Simulation summary

[transition-state theory on optB88-vdW//r²SCAN+rVV10] clean TiN(100), MoO2Cl2 adsorbed on a full inhibitor layer of hexamethyldisilazane (bound by SiMe3(NHSiMe3) → Si2C6H18N* + ½ H2; 1.7 per nm²), less one molecule per cell,, 1.78 nm² cell, gas at 10 Pa (remark: not checked against measurements; its electronic state is in doubt; with estimated vibrations): log₁₀ of the equilibrium fractional surface coverage of the undissociated molecule at 400 °C, reactions excluded = 0.0
[transition-state theory on r²SCAN+rVV10] bare Ru(0001), bis(ethylcyclopentadienyl)ruthenium adsorbed on a full inhibitor layer of isopropanol (bound by iPrOH → C3H7O* + ½ H2; 3.8 per nm²), less one molecule per cell,, 1.57 nm² cell, gas at 10 Pa (remark: not checked against measurements; with estimated vibrations): log₁₀ of the equilibrium fractional surface coverage of the undissociated molecule at 250 °C, reactions excluded = -3.2
[transition-state theory on optB88-vdW//r²SCAN+rVV10] amorphous Al₂O₃ with 7.2 OH/nm², bis(cyclopentadienyl)dihydridomolybdenum adsorbed on a full inhibitor layer of acetylacetone (enol) (bound by Hacac + OH* → C5H7O2* + H2O; 3.6 per nm²), 1.11 nm² cell, gas at 10 Pa (remark: not checked against measurements; one patch of a glass that a learned potential made; the slab has a lower form; with estimated vibrations): log₁₀ of the equilibrium fractional surface coverage of the undissociated molecule at 250 °C, reactions excluded = -6.2
[transition-state theory on HSE06-D3(BJ)//r²SCAN+rVV10] methylated amorphous SiO2 (a model of SiOCH), with 2.8 Si-CH3 and 1.4 OH per nm², bis(cyclopentadienyl)cobalt adsorbed on a full inhibitor layer of bis(dimethylamino)dimethylsilane (bound by SiMe2(NMe2)2 + H* → SiC4H12N* + C2H7N; 0.7 per nm²), 1.45 nm² cell, gas at 10 Pa (remark: not checked against measurements; one patch of a glass that a learned potential made; the slab may have a lower form; with estimated vibrations): log₁₀ of the equilibrium fractional surface coverage of the undissociated molecule at 250 °C, reactions excluded = -6.5
[transition-state theory on rev-vdW-DF2//r²SCAN+rVV10] amorphous Si₃N₄ film surface with NH₂ and NH site densities of 4.3 and 4.3 nm⁻², respectively, tricarbonyl(cycloheptatriene)molybdenum adsorbed on a full inhibitor layer of acetylacetone (enol) (bound by Hacac + NH2* → C5H7O2* + NH3; 3.4 per nm²), less one molecule per cell,, 1.16 nm² cell, gas at 10 Pa (remark: not checked against measurements; one patch of a glass that a learned potential made; the slab has a lower form; with estimated vibrations): log₁₀ of the equilibrium fractional surface coverage of the undissociated molecule at 250 °C, reactions excluded = -8.2
[transition-state theory on r²SCAN+rVV10] bare Mo(110), dicarbonyl(methylcyclopentadienyl)(nitrosyl)molybdenum adsorbed on a full inhibitor layer of acetylacetone (enol) (bound by Hacac → C5H7O2* + ½ H2; 3.3 per nm²), less one molecule per cell,, 1.54 nm² cell, gas at 10 Pa (remark: not checked against measurements; with estimated vibrations): log₁₀ of the equilibrium fractional surface coverage of the undissociated molecule at 250 °C, reactions excluded = -7.5
[transition-state theory on r²SCAN+rVV10] W(110) (clean surface), (cyclopentadienyl)tris(dimethylamido)hafnium adsorbed on a full inhibitor layer of 2,2,6,6-tetramethyl-3,5-heptanedione (enol) (bound by Hthd → C11H19O2* + ½ H2; 1.3 per nm²), 1.48 nm² cell, gas at 10 Pa (remark: not checked against measurements; with estimated vibrations): log₁₀ of the equilibrium fractional surface coverage of the undissociated molecule at 250 °C, reactions excluded = -8.6
[transition-state theory on HSE06-D3(BJ)//r²SCAN+rVV10] hydroxylated monoclinic HfO₂(1̄11) surface with 2.3 terminal and 2.3 bridging OH groups per nm², MoO2Cl2 adsorbed, 1.31 nm² cell, gas at 10 Pa (remark: not checked against measurements): log₁₀ of the equilibrium fractional surface coverage of the undissociated molecule at 250 °C, reactions excluded = 0.0
[transition-state theory on rev-vdW-DF2//r²SCAN+rVV10] Cu(111) (clean surface), tetrakis(ethylmethylamido)hafnium adsorbed on a full inhibitor layer of butanethiol (bound by BuSH → C4H9S* + ½ H2; 6.1 per nm²), 1.48 nm² cell, gas at 10 Pa (remark: not checked against measurements; with estimated vibrations): log₁₀ of the equilibrium fractional surface coverage of the undissociated molecule at 250 °C, reactions excluded = -12.4
[transition-state theory on rev-vdW-DF2//r²SCAN+rVV10] p(2×2) asymmetric-dimer structure of clean Ge(100), B2H6 adsorbed, 1.28 nm² cell, gas at 10 Pa (remark: this method missed its lab check on desorption): log₁₀ of the equilibrium fractional surface coverage of the undissociated molecule at 250 °C, reactions excluded = -7.9
[transition-state theory on rev-vdW-DF2//r²SCAN+rVV10] Pt(111) (clean surface), tricarbonyl(trimethylenemethane)ruthenium adsorbed on a full inhibitor layer of trimethoxy(propyl)silane (bound by Si(nPr)(OMe)3 → SiC6H15O3* + ½ H2; 1.8 per nm²), less one molecule per cell,, 1.67 nm² cell, gas at 10 Pa (remark: not checked against measurements; with estimated vibrations): log₁₀ of the equilibrium fractional surface coverage of the undissociated molecule at 250 °C, reactions excluded = 0.0
[transition-state theory on ωB97M-V//r²SCAN+rVV10] hydroxylated monoclinic ZrO2(-111), with 4.5 bridging OH per nm², bis(2,4-dimethylpentadienyl)ruthenium adsorbed, 1.33 nm² cell, gas at 10 Pa (remark: not checked against measurements): log₁₀ of the equilibrium fractional surface coverage of the undissociated molecule at 250 °C, reactions excluded = -2.8
[transition-state theory on rev-vdW-DF2//r²SCAN+rVV10] amorphous Ta₂O₅ with 4.7 OH/nm², bis(ethylcyclopentadienyl)ruthenium adsorbed on a full inhibitor layer of acetic acid (bound by AcOH + OH* → C2H3O2* + H2O; 3.9 per nm²), 1.27 nm² cell, gas at 10 Pa (remark: not checked against measurements; one patch of a glass that a learned potential made; the slab has a lower form; with estimated vibrations): log₁₀ of the equilibrium fractional surface coverage of the undissociated molecule at 250 °C, reactions excluded = -8.4
[transition-state theory on r²SCAN+rVV10] amorphous WO₃ surface bearing 4.1 OH groups per square nanometer, a model of the native oxide on W metal, MoCl5 adsorbed, 1.46 nm² cell, gas at 10 Pa (remark: not checked against measurements; one patch of a glass that a learned potential made): log₁₀ of the equilibrium fractional surface coverage of the undissociated molecule at 250 °C, reactions excluded = -1.3
[transition-state theory on rev-vdW-DF2//r²SCAN+rVV10] unpassivated, adsorbate-free p(2x2) Si₀.₅Ge₀.₅(100) with buckled surface dimers, GeH4 adsorbed, 1.22 nm² cell, gas at 10 Pa (remark: not checked against measurements; one random arrangement of the alloy): log₁₀ of the equilibrium fractional surface coverage of the undissociated molecule at 250 °C, reactions excluded = -7.6
[transition-state theory on rev-vdW-DF2//r²SCAN+rVV10] amorphous TiO₂ with 4.1 OH/nm², tetrakis(dimethylamido)hafnium adsorbed on a full inhibitor layer of pyridine (bound by pyridine + H* → C5H6N*; 1.4 per nm²), less one molecule per cell,, 1.46 nm² cell, gas at 10 Pa (remark: not checked against measurements; one patch of a glass that a learned potential made; with estimated vibrations): log₁₀ of the equilibrium fractional surface coverage of the undissociated molecule at 250 °C, reactions excluded = -2.4